Within r2SCAN, Cd2Hg2ZnSe5 (space group Cm, no. 8) is found to have a volume of 27.8 Å³ per atom.